First-principles data

| compound | space group | case | method | remark | result |
|---|---|---|---|---|---|
| TiPdCuIn | F-43m | (110)-oriented surface, 8.9 Å slab | LDA | - | mean density of states in a window of roughly ±0.2 eV centred on E_F 0.835 states/eV per atom |
| MnAu2Zn | Fm-3m | (110) surface, 4.4 Å film | optPBE-vdW | - | mean density of states in a window of roughly ±0.2 eV centred on E_F 0.529 states/eV per atom; max. atomic spin moment m_s 4.079 μB |
| Ba2PtPdGa6 | R-3m | (11-20)-oriented surface, 6.5 Å slab | HSE | - | mean density of states in a window of roughly ±0.2 eV centred on E_F 0.408 states/eV per atom |
| Mg2Pd2Ga3 | - | slab cut parallel to the (001) plane, film thickness ~12 Å, plane indexed on the ordered lattice, In replacing the outermost Ga atoms | HSE | - | mean density of states in a window of roughly ±0.2 eV centred on E_F 0.399 states/eV per atom |
| Rh3CuZn2 | - | (010) film, about 13 Å thick ({110} on the underlying cubic axes), with Au for the outermost Cu | AM05 | - | mean density of states in a window of roughly ±0.2 eV centred on E_F 1.236 states/eV per atom |
| 4H-Ag | P6_3/mmc | (11-20)-oriented surface, 8.6 Å slab | LDA | doubtful | mean density of states in a window of roughly ±0.2 eV centred on E_F 0.148 states/eV per atom |
| Ba2Cu3O5 | Cmmm | - | r²SCAN | - | mean density of states in a window of roughly ±0.2 eV centred on E_F 0.324 states/eV per atom |
| Pt5PdCu6 | P2/m | (001)-oriented surface, 19.5 Å slab | HSE | - | mean density of states in a window of roughly ±0.2 eV centred on E_F 0.384 states/eV per atom |
| YNi2Cu4 | I4/mmm | - | HSE12s+SOC | - | mean density of states in a window of roughly ±0.2 eV centred on E_F 0.323 states/eV per atom |
| TaNi5 | Cmmm | (100)-oriented surface, 5.4 Å slab | GGA-PBEsol | - | mean density of states in a window of roughly ±0.2 eV centred on E_F 1.135 states/eV per atom |
| Ta3Nb4 | I4/mmm | (110)-oriented surface, 4.6 Å slab | r²SCAN+SOC | doubtful | mean density of states in a window of roughly ±0.2 eV centred on E_F 1.331 states/eV per atom |
| Ti6MoCo5 | Cmmm | (010)-oriented surface, 6.3 Å slab | r²SCAN+rVV10 | doubtful | mean density of states in a window of roughly ±0.2 eV centred on E_F 0.663 states/eV per atom |
| La6CN2 | P-1 | (001)-oriented surface, 8.3 Å slab | LDA | doubtful | mean density of states in a window of roughly ±0.2 eV centred on E_F 1.070 states/eV per atom |
| MoP | I4_1md | - | LDA | - | mean density of states in a window of roughly ±0.2 eV centred on E_F 0.613 states/eV per atom; Fermi-surface average of v_F 3.937 10⁵ m/s |
| BaSr2Pd | Cmcm | - | r²SCAN-L | - | mean density of states in a window of roughly ±0.2 eV centred on E_F 0.622 states/eV per atom |
| NbFeP | Pnma | (010)-oriented surface, 5.3 Å slab | GGA-PBEsol | - | mean density of states in a window of roughly ±0.2 eV centred on E_F 1.000 states/eV per atom; DOS spin polarization near E_F -3.90 %; max. atomic spin moment m_s 1.130 μB |
| BaCa4Zn | P4/mmm | - | MGGAC | - | mean density of states in a window of roughly ±0.2 eV centred on E_F 1.070 states/eV per atom |
| CoMoAs2 | P6_3/mmc | (10-10)-oriented surface, 8.9 Å slab | r²SCAN+rVV10 | - | mean density of states in a window of roughly ±0.2 eV centred on E_F 0.743 states/eV per atom |
| In2AsSb | C2/m | (100) surface, 13.5 Å film | r²SCAN | - | mean density of states in a window of roughly ±0.2 eV centred on E_F 0.500 states/eV per atom |
| Hf3Al2 | - | slab cut parallel to the (100) plane, thickness t ≈ 11 Å | BEEF-vdW | - | mean density of states in a window of roughly ±0.2 eV centred on E_F 1.113 states/eV per atom |
| BaMgAg | P4/nmm | (100)-oriented surface, 4.7 Å slab | r²SCAN+SOC | doubtful: this method may have relaxed the cell to another structure than the given one | mean density of states in a window of roughly ±0.2 eV centred on E_F 0.869 states/eV per atom |
| Pd3Sb2 | Ibam | (010)-oriented surface, 5.4 Å slab | r²SCAN+rVV10 | doubtful | mean density of states in a window of roughly ±0.2 eV centred on E_F 0.682 states/eV per atom |
| Ni5Ga2Sb | I4/mmm | - | rMS-RPBEl | doubtful: the average over energy may be far from the value at the Fermi level itself, and can even change the other way | mean density of states in a window of roughly ±0.2 eV centred on E_F 0.533 states/eV per atom |
| MgLaAgSi2 | I-4m2 | (100)-oriented surface, 8.5 Å slab | TM | - | mean density of states in a window of roughly ±0.2 eV centred on E_F 0.598 states/eV per atom |
| CuIn | - | slab cut parallel to the (10-10) plane, thickness t ≈ 11 Å | GGA-PBEsol | - | mean density of states in a window of roughly ±0.2 eV centred on E_F 0.425 states/eV per atom |
| FeB2 | - | slab cut parallel to the (10-10) plane, ~10 Å thick, outermost Fe replaced by Ru | WC | - | mean density of states in a window of roughly ±0.2 eV centred on E_F 0.366 states/eV per atom |
| CoPt2Ni3 | P3m1 | (11-20)-oriented surface, 3.9 Å slab | HSE | - | mean density of states in a window of roughly ±0.2 eV centred on E_F 0.256 states/eV per atom; DOS spin polarization near E_F 16.15 %; max. atomic spin moment m_s 2.272 μB |
| ScGaAl | Pnma | (100)-oriented surface, 9.9 Å slab | HSE | - | mean density of states in a window of roughly ±0.2 eV centred on E_F 0.544 states/eV per atom |
| CaIrO3 | - | slab cut parallel to the (001) plane, ~10 Å thick, outermost O replaced by Se | r²SCAN | - | mean density of states in a window of roughly ±0.2 eV centred on E_F 0.231 states/eV per atom; DOS spin polarization near E_F -64.86 %; max. atomic spin moment m_s 0.452 μB |
| Ti2FeIr | Fm-3m | (110)-oriented surface, 4.3 Å slab | rMS-RPBEl | doubtful | mean density of states in a window of roughly ±0.2 eV centred on E_F 0.911 states/eV per atom; DOS spin polarization near E_F -27.65 %; max. atomic spin moment m_s 1.655 μB |
| Sr2Mg6Sn3 | P-62m | (10-10)-oriented surface, 14.9 Å slab | GGA-PBEsol | - | mean density of states in a window of roughly ±0.2 eV centred on E_F 0.334 states/eV per atom |
| Ba2AgCu | R3m | (11-20)-oriented surface, 6.9 Å slab | r²SCAN+SOC | - | mean density of states in a window of roughly ±0.2 eV centred on E_F 0.719 states/eV per atom |